Calculated properties

Within r2SCAN with HSE06 band edges, a H interstitial in monoclinic lutetium titanium oxide Lu2Ti4O11 (space group C2/c) (remark: further charges may be stable) is found to have an emission FWHM at 300 K for hole capture in charge state 0 of 0.64 eV.